First-principles data

formula	space group	system	theory	surface energy σ [J m⁻²]
tin tungstate	P2_1/c	(101)-oriented surface	r2SCAN meta-GGA	0.2
Ti5Ge4	Pnma	(111)-oriented surface	r2SCAN meta-GGA	1.8
NiGeO3	R-3	(10-17)-oriented surface	r2SCAN+U	1.3
AlV2O4	Fd-3m	(111)-oriented surface	r2SCAN meta-GGA	2.2